Computed values

Task: estimate the HSE06@PBE result for a Se_Sn^× center (site 4 of 4) in S7SeSn4 [P1, no. 1] (24-atom supercell).
Answer: computed maximum gap around the Fermi energy 1.481 eV and computed electronic gap between occupied and empty levels 1.481 eV

Task: estimate the PBE result for Ge2PdPt3Si2 [Pm, no. 6].
Answer: DOS within ~0.4 eV of E_F 0.260 states/eV per atom

Task: estimate the PBE result for Al5PAs3Sb [R3m].
Answer: formation energy -0.41 eV per atom

Q: What does PBE give for a V_As^× center (next to 1 B) in As3BIn2 [P3m1, no. 156] (+3% biaxial epitaxial strain on (0001) (ordered-phase indexing), 24-atom simulation cell, elemental phases as reference)?
A: The formation energy is 1.89 eV.

Task: estimate the AM05 result for As2GaIn5P4 [P1, no. 1] (remark: doubtful: it includes the strain energy of another functional's geometry).
Answer: Ga3AsP2–In3AsP2 mixing energy (Cc endmembers as reference) 8.983 meV/atom

Experimentally, bulk AlAs (F-43m) has a band gap of 2.17 eV (298 K).
Task: estimate the HSE06@PBE result for a (110)-oriented surface of AlAs (6.1 Å thin film).
Answer: computed energy band gap 0.95 eV

Q: What does LDA give for a V_Nb^× center in B4NbTi [P-3m1, no. 164] (supercell size: 54 atoms, reference: pure elements) (remark: doubtful: it includes the strain energy of another functional's geometry)?
A: The formation energy is 2.90 eV.

Q: What does PBE+D3(BJ) give for a sheet of MoReS4 [C2/m, no. 12] (layer number N = 1)?
A: The mean NN distance is 2.391 Å, the thickness t measured between outermost atomic centres is 3.306 Å, the lattice parameter a is 3.100 Å and the lattice parameter b is 5.489 Å.